r2SCAN run on C14 Be2V, (10-11)-oriented surface finished: surface energy = 2.99 J m⁻²
r²SCAN+rVV10 run on BaSiS3 (P21/c), (100)-oriented surface finished: surface energy = 0.38 J m⁻²
r2SCAN run on Hf4GaC2 (hafnium gallium carbide) (P63/mmc), (10-10)-oriented surface finished: surface energy = 2.18 J m⁻²
r2SCAN run on Lu5Ge3 (lutetium germanide) (P63/mcm), (10-11)-oriented surface finished: surface energy = 1.51 J m⁻²
r2SCAN run on Ca2Nb2O7 (calcium niobium oxide) (Fd-3m), (111)-oriented surface (remark: may be polar) finished: surface energy = 1.86 J m⁻²
r2SCAN run on CuCdGaS3 (Cm), (010) surface finished: surface energy = 0.44 J m⁻²
r2SCAN run on MnNi3Ge2 (manganese nickel germanide) (P21/m), (101)-oriented surface finished: surface energy = 1.23 J m⁻²
r²SCAN+D4 run on ordered Bi2Se1.5S1.5 (Pmc21), (010)-oriented surface finished: surface energy = 0.44 J m⁻²
r2SCAN run on Fe-Co-Ga compound FeCo6Ga3 (P21/m), (10-2)-oriented surface finished: surface energy = 1.86 J m⁻²
r2SCAN run on Pr2BiO2 (praseodymium bismuth oxide) (I4/mmm), (105)-oriented surface (remark: perhaps lowered by a distortion) finished: surface energy = 0.95 J m⁻²
r2SCAN run on CuLaOSe (P4/nmm), (101)-oriented surface finished: surface energy = 0.74 J m⁻²
r2SCAN run on KBiF4 (P4/mmm), (110) surface finished: surface energy = 0.30 J m⁻²
r²SCAN+rVV10 run on chalcopyrite SnBeAs2, (102)-oriented surface finished: surface energy = 1.01 J m⁻²
r2SCAN run on Ti-Mo compound TiMo5 (C2/m), (31-1)-oriented surface finished: surface energy = 3.23 J m⁻²
r2SCAN run on Fe-Co-Ga compound Fe8Co2Ga (C2/m), (40-3)-oriented surface finished: surface energy = 2.41 J m⁻²
r2SCAN run on La5Si3 (lanthanum silicide) (P63/mcm), (10-12)-oriented surface finished: surface energy = 0.81 J m⁻²